Relaxed structures from a DFT study of interstitial N at the threading mixed (a+c) dislocation in AlN (P63mc)

They can include metastable forms and reference structures, such as a clean host or a free molecule. Learned potentials proposed many of the starting structures, and made any amorphous part.

The defect in the dipole's cell (Al336N337, charge +2, net moment 1 μB), relaxed in r2SCAN:
673
Lattice="18.421 -18.8895 1.8583 18.7425 18.8895 -2.6399 0 0 9.9566" pbc="T T T"
N 22.888 11.657 -1.549
N 16.695 11.763 -1.48
Al 27.494 7.227 -1.366
N 19.822 11.705 -1.435
N 15.275 14.543 -1.378
Al 25.937 9.851 -1.257
N 18.453 14.43 -1.262
N 21.548 14.378 -1.292
Al 24.425 7.216 -1.063
Al 13.496 9.953 -1.15
Al 26.05 4.594 -1.011
Al 15.105 7.211 -1.001
Al 22.868 9.876 -0.998
Al 24.458 12.519 -1.021
N 20.38 17.098 -0.989
N 17.29 17.167 -0.986
Al 18.248 7.222 -0.886
Al 21.355 7.209 -0.907
Al 16.646 9.933 -0.947
Al 19.778 9.902 -0.896
Al 15.13 12.676 -0.945
Al 27.841 2.038 -0.781
Al 16.824 4.519 -0.798
Al 19.942 4.524 -0.767
Al 23.018 4.528 -0.833
Al 18.294 12.607 -0.805
Al 21.4 12.572 -0.83
Al 34.511 0.961 -0.656
Al 31.399 1.244 -0.725
Al 24.811 1.857 -0.671
Al 18.665 1.82 -0.578
Al 21.743 1.822 -0.599
Al 16.948 15.34 -0.618
Al 20.064 15.283 -0.589
Al 23.57 -0.879 -0.379
Al 26.637 -0.798 -0.396
N 31.794 4.561 -0.349
Al 18.907 18.007 -0.286
Al 25.449 -3.564 -0.106
Al 9.439 0.455 -0.082
Al 33.41 3.693 -0.14
N 30.396 -4.253 -0.006
Al 6.553 0.778 0.046
N 7.099 4.423 -0.019
Al 28.642 -3.47 0.123
Al 3.502 0.865 0.053
Al 27.189 -6.241 0.192
Al 13.176 -3.689 0.234
N 8.839 7.114 0.303
Al 5.438 3.541 0.382
N 10.376 4.28 0.477
N 29.128 4.523 0.51
N 27.471 7.205 0.512
N 10.409 9.936 0.463
Al 30.359 -6.119 0.554
N 8.717 -4.673 0.634
Al 8.624 3.439 0.597
N 25.908 9.861 0.628
Al 11.767 -6.378 0.716
Al 7.201 6.215 0.699
N 11.965 7.131 0.654
N 7.172 -7.286 0.797
N 24.417 7.207 0.824
N 13.519 9.964 0.767
N 32.614 -1.528 0.898
Al 30.666 3.556 0.865
N 26.057 4.56 0.868
Al 29.052 6.356 0.935
N 15.121 7.204 0.912
N 22.849 9.886 0.894
N 24.413 12.551 0.866
Al 10.259 -9.024 0.997
Al 10.272 -3.877 1.004
N 13.674 4.417 0.963
Al 10.365 6.132 1.042
N 18.261 7.217 1.018
N 21.359 7.205 0.989
N 16.656 9.941 0.961
N 19.773 9.91 1.003
N 15.145 12.702 0.965
Al 32.202 -3.386 1.085
N 27.843 1.949 1.094
N 16.846 4.5 1.109
N 19.963 4.511 1.133
N 23.034 4.513 1.06
Al 27.481 8.988 1.059
N 18.28 12.628 1.096
N 21.368 12.596 1.066
Al 8.743 -6.418 1.208
N 5.816 -4.581 1.162
N 31.288 1.591 1.171
N 24.83 1.832 1.228
Al 11.938 8.982 1.199
N 29.568 -0.575 1.308
N 34.487 1.043 1.251
N 12.498 1.611 1.324
N 15.6 1.763 1.312
N 18.69 1.802 1.324
N 21.769 1.806 1.301
Al 25.979 6.352 1.342
N 20.01 15.319 1.311
N 16.904 15.367 1.285
Al 27.607 3.74 1.43
Al 13.553 6.263 1.418
Al 24.404 8.988 1.382
Al 13.518 11.793 1.362
N 7.788 -1.973 1.491
N 20.52 -0.909 1.535
N 23.602 -0.897 1.522
N 26.664 -0.83 1.505
Al 12.158 3.44 1.537
Al 15.072 9.03 1.459
Al 22.906 11.653 1.539
N 4.719 -1.839 1.595
N 11.31 -1.343 1.625
N 14.346 -1.001 1.632
N 17.434 -0.922 1.568
Al 34.271 -0.797 1.601
Al 16.705 6.32 1.597
Al 19.826 6.318 1.636
Al 22.916 6.313 1.554
Al 18.212 9.021 1.58
Al 21.324 8.995 1.555
Al 16.685 11.739 1.588
Al 19.822 11.691 1.644
N 18.853 18.049 1.612
N 22.326 -14.384 1.706
N 19.206 -14.342 1.723
Al 7.38 -3.753 1.724
N 22.346 -3.619 1.737
Al 31.319 -0.472 1.732
Al 29.39 1.219 1.749
Al 15.313 3.583 1.716
Al 24.59 3.641 1.654
Al 15.258 14.477 1.682
N 19.242 -3.62 1.755
N 25.479 -3.588 1.803
N 9.412 0.486 1.781
Al 18.436 3.616 1.776
Al 21.528 3.616 1.757
N 33.336 3.812 1.754
Al 18.439 14.392 1.811
Al 21.538 14.353 1.792
Al 18.853 -17.986 1.934
N 16.152 -14.28 1.891
N 20.932 -11.686 1.871
N 24.083 -11.728 1.929
N 22.55 -9.016 1.936
N 20.939 -6.319 1.878
N 24.067 -6.316 1.919
N 16.172 -3.642 1.864
N 6.561 0.816 1.935
N 3.517 0.894 1.95
Al 23.33 0.917 1.94
Al 26.384 0.985 1.876
N 17.829 -11.652 1.971
N 19.427 -8.996 1.959
N 17.838 -6.319 1.962
Al 4.389 -3.648 1.972
N 28.657 -3.462 2.021
Al 14.122 0.83 2.006
Al 17.185 0.895 1.99
Al 20.26 0.905 1.976
Al 33.091 2.024 2.032
N 16.332 -9 2.134
N 25.697 -9.016 2.06
N 27.219 -6.248 2.103
N 13.15 -3.769 2.101
Al 17.289 17.105 2.09
Al 20.365 17.064 2.087
Al 20.742 -15.296 2.207
N 14.775 -6.354 2.187
Al 19.009 -1.808 2.209
Al 22.091 -1.804 2.186
Al 25.178 -1.769 2.196
Al 28.265 -1.645 2.195
Al 11.172 0.519 2.169
Al 17.675 -15.264 2.293
N 14.745 -11.652 2.26
Al 15.941 -1.83 2.281
Al 9.475 -1.473 2.323
Al 6.34 -1.019 2.27
Al 3.242 -0.927 2.324
N 5.457 3.575 2.288
Al 19.379 -12.579 2.448
Al 22.48 -12.613 2.421
Al 20.811 -4.51 2.379
Al 23.931 -4.498 2.404
Al 12.892 -1.977 2.392
Al 20.985 -9.9 2.511
N 13.264 -8.993 2.457
Al 19.404 -7.202 2.525
Al 22.507 -7.21 2.496
N 30.408 -6.109 2.476
Al 17.737 -4.513 2.453
N 8.637 3.442 2.486
Al 16.322 -12.539 2.645
Al 17.901 -9.881 2.619
Al 24.108 -9.924 2.556
Al 25.647 -7.19 2.605
N 11.717 -6.359 2.594
Al 27.106 -4.412 2.554
Al 8.194 1.598 2.642
Al 5.12 1.745 2.648
N 7.228 6.234 2.608
N 11.734 -11.629 2.702
Al 16.341 -7.214 2.694
Al 14.716 -4.559 2.654
Al 2.047 1.802 2.651
Al 27.249 -9.937 2.753
N 10.145 -3.678 2.775
N 30.357 3.603 2.787
N 28.961 6.363 2.815
Al 14.832 -9.878 2.884
N 10.213 -9.018 2.877
Al 28.8 -7.109 2.868
Al 32.018 4.641 2.891
N 27.427 8.974 2.945
Al 13.274 -12.564 3.029
Al 13.297 -7.22 3.016
N 32.154 -3.37 2.97
Al 7.107 4.382 3.043
N 10.42 6.135 2.965
N 8.69 -6.377 3.087
Al 11.704 -4.566 3.107
Al 30.431 -4.291 3.076
N 11.973 8.975 3.116
N 25.925 6.327 3.23
Al 11.795 -9.87 3.285
N 27.487 3.717 3.306
N 13.58 6.25 3.328
N 24.367 8.972 3.271
N 13.542 11.807 3.279
N 12.139 3.451 3.43
N 22.881 6.287 3.45
Al 8.811 7.098 3.364
N 15.089 9.031 3.37
N 22.888 11.659 3.429
Al 10.264 -7.258 3.459
N 34.229 -0.756 3.489
N 24.53 3.601 3.55
N 16.703 6.307 3.502
N 19.806 6.3 3.537
N 18.212 9.021 3.483
N 21.306 8.988 3.451
Al 10.381 9.922 3.525
N 19.823 11.704 3.543
N 16.697 11.758 3.497
N 7.28 -3.673 3.59
N 31.315 -0.383 3.598
N 29.337 1.437 3.625
N 15.293 3.563 3.623
Al 10.422 4.304 3.563
Al 28.991 4.699 3.556
Al 27.477 7.254 3.616
N 15.284 14.526 3.596
N 18.406 3.59 3.68
N 21.486 3.583 3.656
Al 11.947 7.134 3.714
Al 25.933 9.859 3.721
N 18.456 14.425 3.715
N 21.548 14.378 3.687
N 18.859 -17.95 3.833
Al 8.834 -4.633 3.751
N 23.29 0.878 3.842
N 26.357 0.958 3.777
Al 13.496 9.951 3.829
Al 7.221 -7.267 3.892
N 4.32 -3.605 3.864
Al 32.62 -1.623 3.946
N 14.096 0.795 3.902
N 17.152 0.86 3.889
N 20.221 0.87 3.877
N 33.224 2.082 3.904
N 30.384 2.517 3.852
Al 24.416 7.223 3.916
N 11.154 0.547 4.044
Al 13.649 4.457 4.024
Al 26.01 4.611 3.977
Al 15.105 7.211 3.978
Al 16.647 9.93 4.031
Al 22.865 9.879 3.98
Al 24.457 12.522 3.957
Al 15.133 12.668 4.033
N 20.381 17.097 3.989
N 17.293 17.154 3.992
N 20.749 -15.268 4.108
N 18.972 -1.842 4.108
N 22.06 -1.837 4.087
N 25.162 -1.797 4.097
N 28.279 -1.596 4.071
Al 23.003 4.53 4.148
Al 18.247 7.222 4.092
Al 21.352 7.21 4.072
Al 19.777 9.901 4.082
Al 21.4 12.572 4.148
N 17.658 -15.227 4.186
N 15.901 -1.87 4.178
N 9.421 -1.38 4.224
N 6.28 -0.966 4.173
N 3.182 -0.881 4.225
Al 27.717 2.091 4.228
Al 16.822 4.519 4.18
Al 19.937 4.524 4.212
Al 18.294 12.604 4.173
N 19.37 -12.561 4.344
N 22.489 -12.59 4.324
Al 5.831 -4.603 4.258
N 17.696 -4.542 4.347
N 20.786 -4.531 4.279
N 23.924 -4.514 4.311
N 12.875 -2.032 4.271
Al 34.62 0.966 4.331
Al 24.775 1.861 4.317
N 20.979 -9.892 4.411
N 19.38 -7.211 4.421
N 22.501 -7.214 4.4
Al 29.593 -0.407 4.439
Al 31.708 1.263 4.384
Al 12.499 1.675 4.394
Al 15.581 1.792 4.387
Al 18.662 1.82 4.401
Al 21.733 1.822 4.381
Al 16.948 15.33 4.361
Al 20.064 15.282 4.389
N 16.293 -12.516 4.529
N 17.876 -9.876 4.511
N 24.12 -9.915 4.464
N 25.664 -7.192 4.518
N 14.655 -4.596 4.538
N 27.127 -4.418 4.471
N 8.143 1.661 4.532
N 2.011 1.846 4.548
N 5.079 1.793 4.547
Al 17.404 -17.037 4.568
N 16.298 -7.228 4.583
Al 7.738 -2.047 4.589
Al 17.415 -0.898 4.645
Al 20.492 -0.893 4.611
Al 23.571 -0.882 4.598
Al 26.639 -0.794 4.583
N 27.278 -9.941 4.669
Al 4.694 -1.873 4.672
Al 11.284 -1.219 4.719
Al 14.333 -0.957 4.707
N 31.936 4.655 4.72
Al 18.905 18.006 4.691
Al 19.257 -14.368 4.805
Al 22.355 -14.412 4.78
N 14.792 -9.879 4.769
N 28.837 -7.116 4.787
Al 19.227 -3.602 4.834
Al 22.32 -3.603 4.811
N 13.217 -12.54 4.92
Al 20.952 -11.695 4.948
N 13.239 -7.247 4.9
Al 16.17 -3.613 4.948
Al 25.45 -3.562 4.876
Al 9.441 0.454 4.896
Al 33.501 3.718 4.918
Al 16.218 -14.305 4.969
Al 24.081 -11.741 4.998
Al 19.442 -8.99 5.04
Al 22.547 -9.013 5.01
Al 17.846 -6.301 5.045
Al 20.931 -6.306 4.955
Al 24.048 -6.303 4.993
N 11.619 -4.643 4.975
N 30.401 -4.262 4.969
Al 6.559 0.777 5.025
Al 3.516 0.864 5.032
N 7.103 4.423 4.959
Al 17.874 -11.658 5.059
Al 25.679 -9.018 5.127
Al 28.66 -3.464 5.104
N 11.743 -9.89 5.167
Al 16.367 -8.986 5.22
Al 27.192 -6.236 5.171
Al 13.177 -3.688 5.212
Al 14.815 -11.637 5.336
N 10.205 -7.288 5.339
Al 14.799 -6.326 5.281
N 8.84 7.114 5.281
Al 5.444 3.541 5.36
N 29.013 4.65 5.419
N 10.41 9.938 5.441
Al 30.36 -6.123 5.534
Al 30.564 3.638 5.484
N 10.378 4.28 5.456
N 27.459 7.237 5.497
Al 13.313 -8.986 5.555
N 8.717 -4.671 5.612
Al 8.627 3.439 5.576
N 11.966 7.131 5.633
N 25.901 9.872 5.607
Al 11.767 -6.376 5.693
Al 7.203 6.216 5.677
N 13.519 9.963 5.746
Al 11.786 -11.613 5.804
N 7.171 -7.281 5.774
N 32.603 -1.562 5.846
N 24.414 7.21 5.802
N 24.41 12.555 5.845
N 13.674 4.417 5.941
N 26.06 4.559 5.856
Al 29.042 6.414 5.947
N 15.122 7.203 5.891
N 16.657 9.939 5.939
N 22.847 9.888 5.872
N 15.15 12.693 5.944
Al 10.256 -9.018 5.972
Al 10.273 -3.875 5.981
Al 32.208 -3.406 6.047
N 23.035 4.512 6.04
Al 10.366 6.133 6.021
N 18.261 7.217 5.996
N 21.358 7.204 5.967
Al 27.474 9.01 6.045
N 19.773 9.91 5.982
N 21.367 12.598 6.044
N 5.816 -4.579 6.14
N 27.926 1.981 6.095
N 16.847 4.5 6.088
N 19.964 4.51 6.112
N 18.28 12.627 6.075
Al 8.743 -6.416 6.186
N 34.533 1.02 6.233
N 31.453 1.391 6.237
N 24.85 1.834 6.21
Al 11.938 8.982 6.177
N 29.552 -0.493 6.308
N 12.498 1.611 6.302
N 15.6 1.763 6.291
N 18.692 1.803 6.303
N 21.776 1.806 6.281
Al 25.977 6.358 6.322
Al 13.519 11.792 6.34
N 20.009 15.321 6.29
N 16.904 15.364 6.265
Al 27.634 3.779 6.446
Al 13.553 6.263 6.396
Al 15.072 9.03 6.437
Al 24.402 8.99 6.361
N 17.401 -16.992 6.459
N 7.788 -1.972 6.469
N 17.435 -0.922 6.546
N 20.521 -0.908 6.512
N 23.602 -0.896 6.498
N 26.66 -0.825 6.473
Al 12.159 3.44 6.516
Al 22.915 6.314 6.534
Al 21.323 8.995 6.534
Al 22.904 11.654 6.518
N 4.719 -1.839 6.573
N 11.31 -1.343 6.603
N 14.347 -1.001 6.61
Al 34.264 -0.813 6.565
Al 24.595 3.643 6.637
Al 16.706 6.319 6.576
Al 19.826 6.317 6.616
Al 18.213 9.02 6.559
Al 16.687 11.736 6.567
Al 19.822 11.691 6.623
N 18.846 18.05 6.588
N 22.336 -14.382 6.683
N 19.229 -14.335 6.699
Al 7.38 -3.752 6.703
N 19.243 -3.618 6.734
N 22.346 -3.617 6.716
Al 31.314 -0.519 6.73
Al 15.314 3.584 6.695
Al 21.53 3.616 6.737
Al 15.26 14.468 6.658
N 20.938 -11.683 6.848
N 16.173 -3.641 6.842
N 25.481 -3.583 6.783
N 9.413 0.486 6.76
Al 18.437 3.616 6.755
N 33.412 3.763 6.784
Al 18.439 14.393 6.79
Al 21.537 14.355 6.77
Al 18.893 -17.989 6.917
N 16.189 -14.263 6.853
N 24.086 -11.727 6.907
N 17.842 -11.644 6.95
N 19.431 -8.992 6.937
N 22.552 -9.014 6.914
N 17.841 -6.315 6.94
N 20.94 -6.317 6.856
N 24.069 -6.314 6.898
N 6.563 0.817 6.914
N 3.521 0.894 6.93
Al 23.345 0.918 6.92
Al 26.433 0.996 6.85
Al 29.533 1.348 6.881
N 25.699 -9.014 7.038
Al 4.388 -3.647 6.95
N 28.665 -3.447 6.989
Al 14.123 0.831 6.985
Al 17.187 0.895 6.968
Al 20.264 0.905 6.954
Al 33.108 1.979 7.021
N 16.339 -8.991 7.11
N 27.221 -6.243 7.08
N 13.151 -3.767 7.079
Al 11.173 0.519 7.147
Al 17.283 17.112 7.065
Al 20.361 17.068 7.065
Al 20.756 -15.295 7.185
N 14.762 -11.624 7.221
N 14.777 -6.351 7.165
Al 19.01 -1.806 7.187
Al 22.092 -1.802 7.164
Al 25.18 -1.761 7.174
Al 28.265 -1.621 7.155
Al 6.34 -1.018 7.249
Al 17.706 -15.255 7.265
Al 15.941 -1.829 7.259
Al 9.475 -1.474 7.301
Al 3.242 -0.927 7.303
N 5.46 3.575 7.268
N 30.34 3.737 7.328
Al 19.387 -12.576 7.427
Al 22.484 -12.611 7.399
N 13.269 -8.985 7.438
Al 17.738 -4.511 7.431
Al 20.812 -4.508 7.357
Al 23.933 -4.495 7.382
Al 12.893 -1.976 7.37
Al 20.988 -9.898 7.489
Al 24.11 -9.923 7.534
Al 19.406 -7.199 7.503
Al 22.508 -7.208 7.475
N 30.408 -6.109 7.456
Al 27.113 -4.403 7.53
N 8.64 3.442 7.466
Al 16.333 -12.526 7.616
Al 17.906 -9.875 7.597
Al 25.649 -7.187 7.582
N 11.717 -6.355 7.572
Al 14.717 -4.557 7.632
Al 8.195 1.598 7.621
Al 5.12 1.745 7.627
Al 2.049 1.802 7.631
N 7.229 6.234 7.587
N 11.733 -11.613 7.677
Al 27.25 -9.936 7.731
Al 16.344 -7.208 7.672
Al 31.963 4.613 7.72
Al 28.8 -7.107 7.847
N 10.145 -3.675 7.753
N 28.986 6.318 7.83
Al 14.842 -9.862 7.862
N 10.21 -9.008 7.853
N 32.167 -3.399 7.937
N 10.42 6.135 7.943
N 27.432 8.962 7.929
Al 13.303 -12.492 8.035
Al 13.298 -7.213 7.995
Al 7.108 4.382 8.022
N 8.689 -6.372 8.066
Al 11.703 -4.562 8.085
Al 30.441 -4.288 8.057
N 11.973 8.976 8.094
N 25.934 6.316 8.205
N 24.37 8.967 8.25
Al 11.794 -9.855 8.262
N 27.555 3.705 8.315
N 13.581 6.25 8.307
Al 8.812 7.098 8.342
N 15.089 9.032 8.348
N 13.542 11.811 8.257
Al 10.264 -7.251 8.438
N 12.14 3.451 8.408
N 22.886 6.286 8.429
N 21.307 8.987 8.43
N 34.213 -0.771 8.456
N 24.552 3.6 8.528
Al 10.422 4.303 8.541
N 16.704 6.307 8.481
N 19.808 6.3 8.516
N 18.211 9.022 8.462
Al 10.382 9.922 8.503
N 7.279 -3.671 8.569
N 31.283 -0.527 8.595
N 15.294 3.563 8.601
N 21.495 3.584 8.635
Al 29.134 4.601 8.571
Al 8.834 -4.629 8.73
N 26.404 0.958 8.745
N 18.409 3.59 8.659
Al 11.947 7.134 8.693
N 18.872 -17.953 8.817
N 4.318 -3.602 8.842
N 23.308 0.881 8.82
N 29.526 1.363 8.768
Al 7.218 -7.26 8.872
Al 32.633 -1.659 8.937
N 14.097 0.795 8.88
N 17.154 0.861 8.867
N 20.227 0.871 8.855
N 33.03 2.015 8.889
N 28.235 -1.663 9.05
N 11.153 0.548 9.022
Al 13.65 4.457 9.002
N 20.757 -15.269 9.088
N 18.972 -1.841 9.086
N 22.059 -1.834 9.065
N 25.155 -1.794 9.077
N 17.677 -15.23 9.163
Al 5.829 -4.6 9.237
N 12.874 -2.032 9.249
N 15.901 -1.87 9.156
N 9.419 -1.379 9.203
N 6.278 -0.965 9.151
N 3.179 -0.88 9.203
N 19.375 -12.561 9.324
N 22.491 -12.59 9.302
N 17.696 -4.542 9.326
N 20.785 -4.531 9.257
N 23.922 -4.514 9.289
N 20.98 -9.892 9.39
N 24.12 -9.916 9.442
N 19.38 -7.21 9.4
N 22.501 -7.214 9.379
N 27.12 -4.431 9.448
Al 29.573 -0.513 9.383
Al 12.499 1.675 9.372
Al 15.582 1.792 9.365
N 16.301 -12.519 9.505
N 17.878 -9.876 9.489
N 25.662 -7.195 9.495
N 14.655 -4.597 9.516
N 8.14 1.661 9.511
N 1.986 1.844 9.529
N 5.07 1.792 9.526
Al 17.407 -17.041 9.55
N 27.279 -9.941 9.648
N 16.299 -7.227 9.562
Al 7.736 -2.045 9.567
Al 17.414 -0.898 9.623
Al 20.492 -0.892 9.589
Al 4.691 -1.871 9.65
Al 11.283 -1.219 9.697
Al 14.332 -0.958 9.686
Al 19.263 -14.37 9.784
Al 22.358 -14.412 9.759
N 14.799 -9.88 9.751
N 28.836 -7.116 9.766
Al 19.226 -3.601 9.812
Al 22.32 -3.602 9.789
N 13.248 -12.509 9.91
Al 20.955 -11.695 9.927
N 13.238 -7.249 9.879
Al 20.931 -6.306 9.934
Al 16.17 -3.614 9.927
Al 16.242 -14.307 9.967
Al 17.878 -11.658 10.036
Al 24.082 -11.741 9.977
Al 19.443 -8.989 10.019
Al 22.547 -9.013 9.988
Al 17.846 -6.301 10.024
Al 24.047 -6.304 9.97
N 11.618 -4.645 9.954
N 11.74 -9.895 10.144
Al 25.678 -9.019 10.105
Al 16.37 -8.984 10.201
Al 14.831 -11.638 10.331
N 10.205 -7.292 10.318
Al 14.799 -6.327 10.26
Al 13.314 -8.99 10.531
Al 11.8 -11.62 10.787
N 17.329 -17.001 11.445
